Calculated properties

NiPd3Si4 in P21/m
functional: DFT-r2SCAN
elastic shear modulus: 70 GPa
Young modulus: 184 GPa

xenotime ErPO4, missing oxygen atom (V(O))
functional: r2SCAN, against HSE06's band edges
remark: 4f levels left out
EC − ED of the O vacancy: 5.41 eV
energy separation between the deepest defect level and the nearest band edge: 2.67 eV
acceptor level above the VBM: 7.06 eV